{"compound": "Ta2GaC", "space_group": "R-3m", "method": "DFT-HSE06", "calculated band gap [eV]": 0.0}
{"compound": "Hf4Mn", "space_group": "Ibam", "method": "DFT-PBEsol", "volume [Å³ per atom]": 20}